Calculated properties

Crystal & Space group & Method & Net magnetic moment [μB per atom] \\
\hline
Ba₂P₂Se₆ & No. 14 & DFT (r2SCAN) & 0.00 \\
cubic Laves phase Al₂Lu & No. 227 & DFT (r2SCAN) & 0.00 \\